Simulation summary

compound, space group, case, method, ionization potential (IP) [eV]
CuAsTe₃, Cmc2₁, "(110) surface plane, 12.4 Å slab", DFT-r2SCAN, 4.50